Calculated properties

crystal	symmetry	theory	DOS at EF [per eV per atom]
CaZrAs	I4/mmm	r²SCAN	0.67
V3W	P4/mmm	r²SCAN	1.21
LaNiAgSn2	P4/nmm	r²SCAN	0.38
MgZrAs	P4/nmm	r²SCAN	0.47
GaSbTe2	R-3m	r²SCAN+rVV10	0.033
Y3MgRuIr2Zn2	Amm2	r²SCAN	0.35
Tb3Cu4Sn4	Immm	r²SCAN	0.19
MgAuZn2	I-4m2	r²SCAN	0.22
Ca2Pd6B	Fm-3m	r²SCAN	0.21
Sr2Rh3IrSn4	P-4m2	r²SCAN	0.48
Ti4Nb2Al3C3	C2/c	r²SCAN	0.38
MoMnFe2	F-43m	r²SCAN	0.72